Calculated properties

Calculations on SrKBrI2 [Cmcm, No. 63] with HSE06 hybrid DFT yield a calculated largest gap near EF of 4.831 eV and a calculated HOMO-LUMO gap of 4.831 eV.